First-principles data

At the r²SCAN level, Ni$_2$ScLa (#38) shows a plasma frequency of 3.69 eV, a rms Fermi velocity of 3.84 ×10⁵ m/s, a resistivity times mean free path of 14.7 ×10⁻¹⁶ Ω m², a lowest plasma frequency of 2.71 eV, a highest plasma frequency of 4.21 eV and a resistivity times mean free path along best axis of 11.6 ×10⁻¹⁶ Ω m².